the gas-phase dissociative electron attachment e⁻ + PMe2(NHtBu) → PMe(NHtBu) + CH3⁻
functional: r2SCAN-D4//ωB97X-D3(BJ)
remark: not checked against measurements
thermochemical onset at 0 K: 2.78 eV

electron-induced dipolar dissociation of gaseous CBrI into I⁻ and CBr⁺
functional: CCSD(T)//ωB97X-D3(BJ)
remark: not checked against measurements
thermochemical onset at 0 K: 7.68 eV

gas-phase dissociative electron attachment e⁻ + PH2Me → PHMe + H⁻
functional: B2GP-PLYP-D3(BJ)//ωB97X-D3(BJ)
remark: not checked against measurements
thermochemical onset at 0 K: 2.82 eV

gas-phase ion-pair formation e⁻ + GaCl2(NMe2) → GaCl2⁻ + NMe2⁺ + e⁻
functional: PBE0-D3(BJ)//ωB97X-D3(BJ)
remark: not checked against measurements; a ground state's spin is unsure; the ion is taken intact, though it has a lower isomer
thermochemical onset at 0 K: 8.71 eV

gas-phase dissociative electron attachment e⁻ + VMe → V + CH3⁻
functional: ωB97M-V//ωB97X-D3(BJ)
remark: not checked against measurements; a ground state's spin is unsure
thermochemical onset at 0 K: 2.17 eV

gas-phase dissociative electron attachment e⁻ + RuCpH → RuCp⁻ + H
functional: ωB97M-V//ωB97X-D3(BJ)
remark: not checked against measurements; a ground state's spin is unsure
thermochemical onset at 0 K: 2.68 eV

I-loss channel forming CClBr⁻ in DEA to gaseous CClBrI
functional: r2SCAN-D4//ωB97X-D3(BJ)
remark: not checked against measurements
thermochemical onset at 0 K: -0.11 eV

gas-phase DI process e⁻ + MnH(CO)$_{5}$ → 2e⁻ + MnH(CO)$_{4}$⁺ + CO
functional: r2SCAN-D4//ωB97X-D3(BJ)
remark: not checked against measurements; a ground state's spin is unsure
thermochemical onset at 0 K: 10.92 eV